Q: What does DFT-PBEsol give for TiMgO₃ [P4mm] (remark: doubtful: the cell is unstable against strain in DFT)?
A: The C11 is 178.1 GPa, the C12 is 38.08 GPa, the C13 is 49.22 GPa, the C33 is 68.66 GPa and the C44 is -156.9 GPa.

Task: estimate the HISS result for Sn₃CuAgAu₇ [Imm2].
Answer: calculated bandgap 0.00 eV

Task: estimate the DFT-r2SCAN result for Ir₂ZrSi [Cmcm] (-2.25% biaxial strain parallel to (010)).
Answer: volume per atom 15.2 Å³/atom

Q: What does DFT-r2SCAN give for post-perovskite Ga₂O₃?
A: The calculated bandgap is 2.21 eV.
In experiments on Ga2O3 (β, C2/m), the band gap is 4.8 eV (298 K).

Q: What does DFT-r2SCAN give for ScInGe₂O₇ [C2/m]?
A: The calculated smallest valence-to-conduction band gap at the same k-point is 3.631 eV.

Task: estimate the DFT-r2SCAN result for PdMnO₄ [P2₁/c].
Answer: calculated bandgap 0.38 eV

Q: What does DFT-HSE06 give for Mo₅Ti₃ [P4/mmm] (+1.2% biaxial strain parallel to (110))?
A: The volume per atom is 15.6 Å³/atom.

Task: estimate the OFR2 result for Pb₂HfCaO₆ [F-43m].
Answer: median photon energy hν for optical transitions 6.156 eV

Task: estimate the vdW-DF2 result for AuNi₃Nb₈ [C2/m].
Answer: near-Fermi-level density of states (DOS, window half-width ≈ 0.4 eV) 0.800 states/eV per atom

Task: estimate the SG4 result for AgPd₅Se [P4/mmm].
Answer: near-Fermi-level density of states (DOS, window half-width ≈ 0.2 eV) 0.462 states/eV per atom

Task: estimate the DFT-HSE06 result for ReO3-type ScF₃.
Answer: calculated smallest valence-to-conduction band gap at the same k-point 9.311 eV

Task: estimate the DFT-PBEsol result for RbBrF [I4/mmm].
Answer: electron effective mass m* 1.01 m₀

Q: What does SevenNet-l3i5 (machine-learned potential) give for Cu₂Pd₃ [R-3m]?
A: The lowest zone-center optical phonon frequency (negative if imaginary) is 59.14 1/cm.

Task: estimate the PET-OMAD-S (machine-learned potential) result for Pb₃K [R-3m].
Answer: C44 10.38 GPa, polycrystalline Poisson's ratio ν (Hill average) 0.285, longitudinal sound speed in the polycrystalline material 1.864 km s⁻¹, transverse sound velocity vt of the polycrystalline aggregate 1.022 km s⁻¹ and θD from elastic constants 106.7 K

Task: estimate the DFT-r2SCAN result for Ag8Ni [I4/mmm] (+3% biaxial strain in the (001) plane, other dimensions held) (remark: doubtful).
Answer: near-Fermi-level density of states (DOS, window half-width ≈ 0.2 eV) 0.328 states/eV per atom

Q: What does DFT-PBEsol give for CdBeGe₂As₄ [I-4]?
A: The formation energy is -0.08 eV atom⁻¹.